DFT results

- clean cobalt (0001) surface, ordered monolayer of the alkyne C10H18 (R-C≡CH → RCC* + ½ H2, R = octyl), 3.81 molecules per nm², 1 per cell: rev-vdW-DF2 (remark: not checked against measurements; uncertain by about 0.2 μB) adsorbate-induced shift in the spin moment of the FM slab -1.8 μB per molecule